Computed values

Formula	Symmetry	Method	Remark	Result
LiVF3	No. 161	Boltzmann equation in r2SCAN	without scattering by spins	anisotropy factor κ_lat(max)/κ_lat(min) at T = 300 K from the BTE with the r2SCAN meta-GGA 1.09; lowest directional κ_L at 300 K (r2SCAN, phonon BTE) 3.34 W/(m K); avg. lattice thermal conductivity (LTC) at 300 K with the r2SCAN meta-GGA 3.44 W/(m K)
MgZnS2	No. 115	DD-RSH-CAM with spin-orbit coupling	-	calculated smallest vertical gap relative to the band gap E_g, both from DD-RSH-CAM 0.00 eV
ZnBe3Se4	No. 215	r2SCAN	-	modulus of rigidity 47 GPa; Young's modulus (Y) 117 GPa
antiperovskite Er3TlC	No. 221	r2SCAN	-	formation energy per atom -0.66 eV/atom
Bi12WO20	No. 197	r2SCAN, for the best-conducting or the mean polarisation	above a zero of ε1 at 1.02 eV that is too damped to count	first plasmon energy E_p (best-conducting or mean polarisation) 10.92 eV
orthorhombic magnesium tin nitride	-	r2SCAN	-	bulk modulus B 133 GPa
Y4P3(01-15)	No. 166	r2SCAN	-	vacuum work function 3.12 eV
TmCu4Ag	No. 216	r2SCAN	-	bulk modulus B 125 GPa